r²SCAN+rVV10 run on C15H12N6OPbS2 [P-1] finished: E(VB) − E(VB−1) = 0.02 eV
r2SCAN run on NiCu4Au3 [I4/mmm] finished: average QTAIM atomic volume of Ni = 11.8 Å3, average QTAIM atomic volume of Cu = 11.1 Å3, average QTAIM atomic volume of Au = 17.7 Å3
r2SCAN run on BaPtIn3 [P4/nmm] finished: mean net atomic charge of Ba from Bader analysis = 1.28 e, mean net atomic charge of Pt from Bader analysis = -1.37 e, mean net atomic charge of In from Bader analysis = 0.03 e
r2SCAN run on Ba2MgAg4Sn3 [P-4m2] finished: width of the energy range where the principal components of Re ε differ in sign = 0.00 eV, absorptive part ε_2 of the interband dielectric function averaged from 800 to 2500 nm = 29